Calculated properties

formula	symmetry	system	theory	remark	result
thallium palladium titanium oxide (TlPd₂TiO₅)	Pmmm, No. 47	-	DFT (r2SCAN)	the magnetic order is undecided	lead of parallel spins over the best other order 2 meV per magnetic atom
NaTi3RuV2O14	Cm	-	r2SCAN+U	-	volume 11.6 Å³/atom
RaSiF₆	F4̄3m, No. 216	-	DFT (r2SCAN)	-	bulk modulus 31 GPa
intermetallic Co₆NiPt	P6̄m2, No. 187	-	DFT (r2SCAN)	-	shear modulus 106 GPa; Young's modulus 276 GPa
Tl₄Sb₄TeS₇	R3m, No. 160	-	vdW-DF-cx	-	density 6.47 g/cm³; energy above competing phases 8 meV/atom
MnBi	P4/mmm	-	DFT (r2SCAN)	-	bulk modulus 50 GPa
Mn9Rh9C2	P42/m	-	DFT (r2SCAN)	-	density 8.93 g/cm³; cohesive energy 4.96 eV/atom; states at Fermi level 0.154 per eV per atom
lithium calcium nickel nitride (LiCa₆Ni₅N₆)	Pmmm, No. 47	double counting: fixed, bands: pbesol, kelvin: 300	PBEsol+DMFT at 300 K with a fixed double counting, paramagnetic	-	paramagnet's gap by DMFT 0.0 eV; mass enhancement by DMFT 3.25; electronic heat capacity coefficient γ by DMFT, per formula unit 135.3 mJ/(mol K²); paramagnet's largest lasting local moment along one axis by DMFT 0.52 μB; largest instantaneous local moment along one axis by DMFT 1.11 μB